Calculated properties

Task: estimate the r2SCAN meta-GGA result for the (001) surface of orthorhombic BaI2 [Pnma] (10.6 Å film) (remark: doubtful: it includes the strain energy of another functional's geometry).
Answer: surface energy 0.13 J/m²

Task: estimate the DFT (PBEsol) result for a (0 0 1)-oriented surface of rock-salt ScP (5.3 Å film).
Answer: surface energy 0.89 J/m²

Q: What does DFT (PBE) give for a (1 0 0)-oriented surface of ordered Mg0.2Zn0.8O [I-4] (7.2 Å film) (remark: doubtful: it includes the strain energy of another functional's geometry)?
A: The surface energy is 1.82 J/m².

Q: What does DFT-LDA give for a (11-20)-oriented surface of CuPt-ordered In0.5Ga0.5Sb (4.5 Å film)?
A: The theoretical smallest direct gap is 1.294 eV.
In the lab, bulk In0.5Ga0.5Sb (alloy, F-43m) shows a band gap of 0.43 eV.

Task: estimate the DFT (PBE) result for a neutral Al-on-In antisite defect in InAl2N3 [Cmc2_1] (48-atom cell).
Answer: mean outward shift of the defect site's first shell of neighbours -0.212 Å and largest shift of a host atom 0.216 Å

Q: What does r2SCAN meta-GGA give for substitutional Sn on the Al site in AlNi4La [P-6m2] (1 in 6) (remark: doubtful: it includes the strain energy of another functional's geometry)?
A: The substitution energy is 0.72 eV.

Task: estimate the r2SCAN meta-GGA result for a (0001)-oriented surface of C40 CrSi2 (10.5 Å film).
Answer: theoretical band gap 0.00 eV
As measured, bulk CrSi2 (P6222) has a band gap of 0.3 eV (approximate).

Q: What does PBE+D3(BJ) give for substitutional Br on the Se site (next to 6 Sb) in BiSb3Se3Te3 [Cm] (1 in 9)?
A: The substitution energy is -0.02 eV.

Q: What does DFT (PBE) give for a (0 0 1)-oriented surface of Fe [Fm-3m] (18.7 Å film) (remark: doubtful)?
A: The density of states within about 0.2 eV of the Fermi level is 1.830 states/eV per atom.

Task: estimate the PET-MAD-S 1.6+D3(BJ) (machine-learned potential) result for ordered In0.5GaAl0.5S3 [Cm].
Answer: volume 20.5 Å³ per atom

Task: estimate the DFT-LDA result for a nanosheet of VScAs2Br2 [Pm] (1 layer) (remark: doubtful).
Answer: electron affinity 5.09 eV

Q: What does DFT-LDA give for a nanosheet of r-BN [R3m] (2 layers)?
A: The hole mass (harmonic mean over directions) is 1.344 m_e.

Task: estimate the DFT (PBE) result for a neutral Ti vacancy in ordered TiGa0.5Al0.5 [Pmmm] (32-atom cell).
Answer: density of states within about 0.4 eV of the Fermi level 0.845 states/eV per atom

Task: estimate the DFT (PBEsol) result for substitutional Bi on the Hg site (site 1 of 2) in ordered Cd0.2Hg0.8Te [F222] (1 in 12).
Answer: substitution energy 1.17 eV

Q: What does PBE+D4 give for a neutral Se vacancy in trigonal Se [P3221] (27-atom cell, from the pure elements) (remark: doubtful: it includes the strain energy of another functional's geometry)?
A: The defect formation energy is 1.42 eV.

Task: estimate the DFT (PBEsol) result for a (1 1 0)-oriented surface of CoFeB [Fmmm] (5.3 Å film).
Answer: net moment 1.06 μB per atom